Computed values

Yb3Co2H12 (P-3m1) by r²SCAN -> average Bader charge of Yb 1.60 e, average Bader charge of Co 0.30 e, average Bader charge of H -0.45 e
MnNi2ZnN (manganese nickel zinc nitride) (P4/mmm) by r²SCAN -> average Bader charge of Mn 0.90 e, average Bader charge of Ni 0.21 e, average Bader charge of Zn 0.06 e, average Bader charge of N -1.38 e
Y5ZrRh6 (Immm) by r²SCAN -> average Bader charge of Y 1.61 e, average Bader charge of Zr 1.62 e, average Bader charge of Rh -1.61 e
MgZr5Sb3 (P63/mcm) by r²SCAN -> average Bader charge of Mg 1.08 e, average Bader charge of Zr 0.84 e, average Bader charge of Sb -1.64 e
Ca-Au-Zn-Ga compound CaAu2Zn2Ga2 (R-3m) by r²SCAN -> average Bader charge of Ca 1.43 e, average Bader charge of Au -1.29 e, average Bader charge of Zn 0.40 e, average Bader charge of Ga 0.18 e
KCaSnCl5 (potassium calcium tin chloride) (C2/c) by r2SCAN+rVV10 -> average Bader charge of K 0.88 e, average Bader charge of Ca 1.60 e, average Bader charge of Sn 1.31 e, average Bader charge of Cl -0.76 e
Ra2MnB6O12 (R-3) by r2SCAN+U -> average Bader charge of Ra 1.72 e, average Bader charge of Mn 1.60 e, average Bader charge of B 2.41 e, average Bader charge of O -1.62 e
Gd3BiO4Cl4 (Amm2) by r²SCAN -> average Bader charge of Gd 2.15 e, average Bader charge of Bi 1.94 e, average Bader charge of O -1.32 e, average Bader charge of Cl -0.78 e
Rb2Ni2PuS4 (C2/m) by r²SCAN -> average Bader charge of Rb 0.80 e, average Bader charge of Ni 0.54 e, average Bader charge of Pu 1.80 e, average Bader charge of S -1.12 e
FeAlW2O8 (iron aluminum tungsten oxide) (P-1) by r2SCAN+U -> average Bader charge of Fe 1.92 e, average Bader charge of Al 2.60 e, average Bader charge of W 2.91 e, average Bader charge of O -1.29 e
RbPbI3 (Pnma) by r2SCAN+rVV10 -> average Bader charge of Rb 0.84 e, average Bader charge of Pb 1.00 e, average Bader charge of I -0.61 e
FeC6O4Cl2·3H2O (C2/c) by r2SCAN+U+rVV10 -> average Bader charge of Fe 1.59 e, average Bader charge of H 0.64 e, average Bader charge of C 0.62 e, average Bader charge of O -1.24 e, average Bader charge of Cl -0.22 e
ScMn6Sn4Ge2 (P6/mmm) by r²SCAN -> average Bader charge of Sc 1.53 e, average Bader charge of Mn 0.28 e, average Bader charge of Sn -0.33 e, average Bader charge of Ge -0.94 e
TiNbMoGa (P4mm) by r²SCAN -> average Bader charge of Ti 1.17 e, average Bader charge of Nb 0.56 e, average Bader charge of Mo -0.80 e, average Bader charge of Ga -0.93 e
silver(I) oxide (Cmcm) by r²SCAN -> average Bader charge of Ag 0.50 e, average Bader charge of O -1.00 e
NaBrCl3 (P1) by r2SCAN+rVV10 -> average Bader charge of Na 0.90 e, average Bader charge of Br 0.16 e, average Bader charge of Cl -0.35 e